Computed values

[HSE06//r²SCAN+rVV10] AlN(10-10), with one OH on each top Al and one H on each top N, after replacing 6.5 OH per nm² by F, 0.93 nm² cell (remark: the starting surface has a lower form): surface-modification-induced change in vacuum level relative to the electrostatic potential at the slab center = 1.64 eV
[HSE06//r²SCAN+rVV10] a rearranged form of bare β-Ga2O3(010), after replacing 0.7 O per nm² by 2 Cl each, 1.37 nm² cell (remark: a rebuilt layer, which a real surface needn't reach): surface-modification-induced change in vacuum level relative to the electrostatic potential at the slab center = -0.79 eV
[RPBE//r²SCAN+rVV10] HCl-adsorbed a-InGaZnO₄ (6.0 HCl/nm², initially bare surface), 1.16 nm² surface cell (remark: a rebuilt layer, which a real surface needn't reach; one patch of a glass that a learned potential made): surface-modification-induced change in vacuum level relative to the electrostatic potential at the slab center = 0.37 eV
[RPBE//r²SCAN+rVV10] Si0.5Ge0.5(100)-(2×1), with one H on each dimer atom, after replacing 1.6 H per nm² by I, 1.23 nm² cell (remark: one random arrangement of the alloy; r2SCAN+rVV10 missed its lab check on level shifts): surface-modification-induced change in vacuum level relative to the electrostatic potential at the slab center = 0.50 eV
[r²SCAN+rVV10] α-quartz SiO2(0001) with 9.7 geminal silanols per nm², after replacing 0.7 OH per nm² by F, 1.44 nm² cell: surface-modification-induced change in vacuum level relative to the electrostatic potential at the slab center = 0.01 eV
[rev-vdW-DF2//r²SCAN+rVV10] β-Si3N4(0001) with 6.0 OH and 6.0 NH per nm², after replacing 4.0 OH per nm² by F, 1.50 nm² cell (remark: the starting surface has a lower form): surface-modification-induced change in vacuum level relative to the electrostatic potential at the slab center = -0.26 eV
[RPBE//r²SCAN+rVV10] Br-substituted, initially bare wurtzite ZnO(101̄0) (1.5 O nm⁻² removed, 2 Br added per O removed), 1.34 nm² surface cell: surface-modification-induced change in vacuum level relative to the electrostatic potential at the slab center = 0.48 eV
[RPBE//r²SCAN+rVV10] amorphous Al₂O₃ with OH (rearranged, 1.8 HCl adsorbed per nm²), 1.11 nm² surface cell (remark: a rebuilt layer, which a real surface needn't reach; one patch of a glass that a learned potential made): surface-modification-induced change in vacuum level relative to the electrostatic potential at the slab center = 0.73 eV
[HSE06//r²SCAN+rVV10] rutile-type TiO₂(110) slab with 3.5 HCl per nm² adsorbed on its originally bare surface, 1.15 nm² surface cell (remark: a rebuilt layer, which a real surface needn't reach; sensitive to the slab's thickness): surface-modification-induced change in vacuum level relative to the electrostatic potential at the slab center = 0.49 eV
[rev-vdW-DF2//r²SCAN+rVV10] initially bare (1̄11) surface of monoclinic HfO₂ with sulfur replacing 1.5 oxygen atoms per square nanometer, 1.31 nm² surface cell: surface-modification-induced change in vacuum level relative to the electrostatic potential at the slab center = 0.43 eV
[HSE06//r²SCAN+rVV10] initially bare MgO(100) surface at HBr coverage of 8.5 nm⁻², 1.41 nm² surface cell (remark: a rebuilt layer, which a real surface needn't reach): surface-modification-induced change in vacuum level relative to the electrostatic potential at the slab center = 2.51 eV
[rev-vdW-DF2//r²SCAN+rVV10] originally adsorbate-free Si(111) in the (2×2) adatom/rest-atom reconstruction, with 5.2 H nm⁻² added by adsorption, 1.53 nm² surface cell (remark: a rebuilt layer, which a real surface needn't reach; r2SCAN+rVV10 missed its lab check on level shifts): surface-modification-induced change in vacuum level relative to the electrostatic potential at the slab center = -0.09 eV
[HSE06//r²SCAN+rVV10] initially clean monoclinic ZrO₂(1̄11) with 1.5 HCl per nm² adsorbed, 1.33 nm² surface cell: surface-modification-induced change in vacuum level relative to the electrostatic potential at the slab center = 0.14 eV
[rev-vdW-DF2//r²SCAN+rVV10] formerly bare GaN(101̄0) after exchanging 3.0 N per nm² for Cl at 3 Cl per N, 0.99 nm² surface cell (remark: a rebuilt layer, which a real surface needn't reach): surface-modification-induced change in vacuum level relative to the electrostatic potential at the slab center = 0.91 eV
[r²SCAN+rVV10] initially clean InP(110) after adsorption of 12.2 F atoms per nm², 1.47 nm² surface cell (remark: a rebuilt layer, which a real surface needn't reach; this method missed its lab check on level shifts): surface-modification-induced change in vacuum level relative to the electrostatic potential at the slab center = 0.82 eV
[rev-vdW-DF2//r²SCAN+rVV10] surface obtained from the bare (111) face of bixbyite-structured Y₂O₃ by exchanging 0.5 O per nm² for 2 Cl apiece, 1.94 nm² surface cell: surface-modification-induced change in vacuum level relative to the electrostatic potential at the slab center = 0.30 eV
[RPBE//r²SCAN+rVV10] initially bare Ge(100), with buckled dimers (p(2×2)), after adsorbing 6.3 HBr per nm², 1.28 nm² cell (remark: a rebuilt layer, which a real surface needn't reach; r2SCAN+rVV10 missed its lab check on level shifts): surface-modification-induced change in vacuum level relative to the electrostatic potential at the slab center = 0.95 eV
[RPBE//r²SCAN+rVV10] fluorinated rutile-type SnO₂(110) bearing 4.7 terminal and 4.7 bridging F per nm², following O-to-F exchange of 4.7 O/nm² (2 F per O), 1.29 nm² surface cell (remark: a rebuilt layer, which a real surface needn't reach; sensitive to the slab's thickness): surface-modification-induced change in vacuum level relative to the electrostatic potential at the slab center = 0.68 eV